- dissociation of adsorbed Si3H8 into adsorbed SiH3SiHSiH3 and H on the Co/Si-terminated CoSi2(110) surface: harmonic transition-state theory on optB88-vdW//rev-vdW-DF2 (remark: the same calculation in rev-vdW-DF2 missed its lab check on barriers; an adsorbate has partly split; a lower path, on which other bonds change too, may exist; it probably has a faster way to split; only an estimate, as no saddle converged; a reactant or product has no intact minimum) log10 of the backward rate constant in s⁻¹ (300 °C, per site at unit coverages) -1.9
- O_i in a-In-Ga-Zn-O (In:Ga:Zn = 2:1:2), at a site where it rests at charge 0 as a peroxide ion, with O bonded to Zn at 1.94 Å, Zn at 1.95 Å, and O bonded to Ga at 1.90 Å, Zn at 2.10 Å: DD-PBE0 (remark: a learned potential made the glass; not checked against measurements, and a related check on crystals missed; a single hole may be bound too weakly; one site in one model) transition level below conduction band (0/-1) 0.38 eV, transition level below conduction band (-1/-2) 1.66 eV, transition level above valence band (0/-1) 2.72 eV, transition level above valence band (-1/-2) 1.44 eV
- one NO molecule on free-standing monolayer h-BN with a triangular nine-atom hole (six B and three N) whose 9 rim atoms each carry one H, in its physisorption well on the way in: HSE06-D3(BJ) on r2SCAN+rVV10 geometries net spin moment 1 μB, calculated gap between the filled and empty levels at Γ (in a periodic sheet of 96 atoms) 2.80 eV
- amorphous In-Zn oxide (In:Zn = 2:1), In atom (bonded to 5 O at 2.10 to 2.25 Å), defect-free, quenched sample 1: r2SCAN meta-GGA (remark: such values missed their lab check, which had only other elements; a learned potential made the glass; the sign means little, as η is near 1) quadrupole coupling C_Q of ¹¹⁵In -183 MHz, field-gradient asymmetry η 0.94
- CHCNH2(a) → CCNH2(a) + H(a) on the Co(0001) facet: optB88-vdW//rev-vdW-DF2 (remark: the same calculation in rev-vdW-DF2 missed its lab check) activation barrier from the adsorbed reactant 0.93 eV, energy of the transition state relative to the gas-phase reactant -2.05 eV
- zinc(II) oxide (ZnO), nitrogen on the oxygen site, charge +2, spin 1/2, about Cs symmetry, nucleus: Zn with 3 O at 1.95 to 1.96 Å and 1 N at 2.13 Å, 2.13 Å from the atom with the most spin, mean of 2 alike: PBEsol on HSE06 geometries (remark: this charge is never the stable one) quadrupole coupling eQVzz/h of ⁶⁷Zn 20.7 MHz, net spin on the atom (in its Voronoi cell) 0.046 electrons
- zinc(II) selenide (ZnSe), phosphorus in an interstitial position: r2SCAN with HSE06 band edges (remark: a lower state may be missing; a charge may not be stable; an unsure finite-size correction; the host's gap may be too narrow) transition level above valence band (+3/+2) 0.12 eV, transition level below conduction band (+3/+2) 2.30 eV
- self-trapped holes (a peroxide at charge +2) in amorphous Ga2O3, on atoms within a few Å of an O site at the top of the valence band, originally bonded to Ga at 1.78 Å, Ga at 1.78 Å: HSE06 (relaxed in HSE06) (remark: a learned potential made the glass; not checked against measurements, and a related check on crystals missed; one site in one model) effective correlation energy U -0.65 eV
- reaction Ru(cymene)(chd)* → Ru(chd)* + cymene* on Ru(0001) precovered with 0.6 cymene per nm², 1.59 nm² cell, chd: 1,3-cyclohexadiene, cymene: p-cymene: rev-vdW-DF2 (remark: the barrier may be too high, as the path starts above the reactants' lowest state) Ru-C distance in the transition state (breaking bond) 2.19 Å, magnitude of the transition state's imaginary frequency (rigid slab) 56 cm-1, net Bader charge on the adsorbate in the transition state -0.45 e, zero-point correction to the forward barrier -0.07 eV
- disilicon dinitride oxide (Si2N2O) (space group Cmc21, orthorhombic), oxygen divacancy, in its lowest form at each charge: r2SCAN meta-GGA (remark: not checked against measurements) transition level above valence band (0/-1) 4.48 eV, pressure coefficient of the transition level's height above the valence band (0/-1) 27 meV/GPa, pressure coefficient of the transition level's depth below the conduction band (0/-1) 40 meV/GPa
- the reaction CH3C* → CH2C* + H* on Ni-terminated δ-Ni2Si(100) (axes b < a < c): harmonic transition-state theory on RPBE//rev-vdW-DF2 log10 of the forward rate constant in s⁻¹ (200 °C) 8.6, log10 of the forward rate constant in s⁻¹ (300 °C) 9.4, log10 of the forward rate constant in s⁻¹ (400 °C) 10.0, log10 of the backward rate constant in s⁻¹ (300 °C, per site at unit coverages) 8.6
- gaseous Zr(OiPr)2, name: diisopropoxozirconium: ωB97M-V//ωB97X-D3(BJ) (remark: not checked against measurements) anion vertical detachment energy 0.83 eV
- the gas-phase dissociative ionization e⁻ + MoSF4 → MoF4 + S⁺ + 2 e⁻: CCSD(T)//ωB97X-D3(BJ) (remark: not checked against measurements; some of this molecule's thresholds have a large triples correction) thermochemical threshold energy at 0 K 14.12 eV
- Si–N bond cleavage by aqueous H2PO4⁻ in the silicon nitride cluster model SiF3-NHSiH3, 3 further explicit waters, etchant at 1 mol/L, associative path: PBE0-D3(BJ)/SMD//B3LYP-D4 (remark: this method missed its lab check) Gibbs energy of the reactant complex relative to the separated reactants (25 °C) 16.3 kJ/mol, Gibbs energy of the first transition state relative to the separated reactants (Si-O forms, 25 °C) 22.0 kJ/mol, Gibbs energy of the first intermediate relative to the separated reactants (adduct, 25 °C) -17.6 kJ/mol, Gibbs energy of the second transition state relative to the separated reactants (2 H transfers, 25 °C) 11.0 kJ/mol, Gibbs energy of the second intermediate relative to the separated reactants (adduct, 25 °C) -15.2 kJ/mol, Gibbs energy of the third transition state relative to the separated reactants (Si-O forms and H transfer, 25 °C) 10.8 kJ/mol
- Cu (space group Fm-3m), Ti on Cu's site: optB86b-vdW on r2SCAN geometries (remark: not checked against measurements) solution energy (against bulk Ti) 0.13 eV
- H at an interstitial site in amorphous In-Ga oxide (In:Ga = 3:1 at. ratio), 180-atom sample no. 6, Fermi level at the conduction band minimum, against ½H2: HISS (remark: a learned potential made the glass; the activation energy is too high, to judge by measurements; the highest saddle's energy is only estimated) lowest formation energy plus long-range migration barrier (charge +1) 0.32 eV
- a-Ga-Zn-O (cation ratio Ga:Zn = 1:5), Zn atom (bonded to 3 O; to 4 O without the defect; 2.53 Å from the defect) at an O vacancy (charge +2; the missing O was bonded to 1 Ga and 2 Zn; nearest metals Zn at 2.0 Å, Ga at 2.0 Å, Zn at 2.5 Å, Zn at 3.2 Å and Ga at 3.2 Å): r2SCAN meta-GGA (remark: not checked against measurements; a learned potential made the glass; without the cell's charged background, about 0.2 eV higher per unit of positive charge; with the core hole its sign may differ) initial-state Zn 1s binding-energy shift (relative to its element's mean in the defect-free film) 1.00 eV, initial-state Zn 1s binding-energy shift (relative to the same atom without the defect) 1.08 eV
- SiH3Cl adsorbate on the Ni/Si-terminated NiSi(111) slab with a pre-existing Si adlayer of 2.6 atoms nm⁻², 1.16 nm² cell: rev-vdW-DF2 Si-H bond length within the adsorbate 1.49 Å, Si-Cl bond length within the adsorbate 2.08 Å
- Mo(CH2CHCH2)2 adsorbed on Mo(110): optB88-vdW//rev-vdW-DF2 (remark: the same calculation in rev-vdW-DF2 missed its lab check) formation energy (against Mo(s), CH4(g) and H2(g)) 3.39 eV
- reaction Al(N(CH3)2)2(EtCp)* → Al(N(CH3)2)2* + (EtCp)* on Al-terminated RuAl(100): harmonic transition-state theory on optB88-vdW//rev-vdW-DF2 (remark: the same calculation in rev-vdW-DF2 missed its lab check on barriers) log10 of the forward rate constant in s⁻¹ (200 °C) 8.2, log10 of the forward rate constant in s⁻¹ (300 °C) 9.2, log10 of the forward rate constant in s⁻¹ (400 °C) 10.0, log10 of the backward rate constant in s⁻¹ (300 °C, per site at unit coverages) 9.6, log10 of the reaction probability per collision from the gas (300 °C) 0.0
- an isolated pair of neutral I and Ta atoms, lowest electronic state found, spin-unrestricted: scalar-relativistic Hartree-Fock (remark: unlike r2SCAN's) net number of unpaired spins (0.45 Å apart) 2, net number of unpaired spins (1.3 Å apart) 4, net number of unpaired spins (1.4 Å apart) 4, net number of unpaired spins (1.5 Å apart) 4, net number of unpaired spins (1.6 Å apart) 4, net number of unpaired spins (1.8 Å apart) 4
- one Ar atom on free-standing graphene with a six-atom hole (one ring) whose 6 rim atoms each carry one H: HSE06-D3(BJ) on r2SCAN+rVV10 geometries (remark: r2SCAN+rVV10 missed its lab check on the few such cases measured; partly strain, at r2SCAN+rVV10's lattice constant) energy relative to the free gas (at the transition state for passing through) 2.30 eV, barrier to pass through the sheet from its physisorption well 2.42 eV
- a-SiO2 (4.1 OH/nm²), reaction O-[C8H11O2Si]* + Ru(EtCp)2 → O-Ru(EtCp)* + [C8H11O2Si]EtCp (Ru(EtCp)2 = bis(ethylcyclopentadienyl)ruthenium) at a full inhibitor layer of trimethoxy(phenyl)silane (bound by SiPh(OMe)3 + H* → SiC8H11O2* + CH4O; 2.1 per nm²), 1.45 nm² cell, gas at 10 Pa: transition-state theory on rev-vdW-DF2//r2SCAN+rVV10 (remark: not checked against measurements; a higher saddle may lie on the way; from a constrained structure, not a true saddle; one patch of a glass that a learned potential made; the separated products may be too high; the slab has a lower form; with estimated vibrations) log10 of the net rate per site in s⁻¹, ignoring competing reactions (150 °C) -43.4, log10 of the net rate per site in s⁻¹, ignoring competing reactions (250 °C) -35.8, log10 of the net rate per site in s⁻¹, ignoring competing reactions (350 °C) -30.5
- A-lanthana, carbon on the oxygen site, charge -1, spin 1/2, on the O site with 6 La at a mean 2.73 Å, about D3d symmetry, nucleus: La with 6 O at 2.39 to 2.78 Å and 1 C at 2.73 Å, 2.73 Å from the atom with the most spin, mean of 6 alike: HSE06 hybrid DFT (remark: the isotropic part lacks core polarization) isotropic ¹³⁹La hyperfine coupling a 44.4 MHz, axial ¹³⁹La hyperfine coupling b (A∥ = a + 2b) 14.7 MHz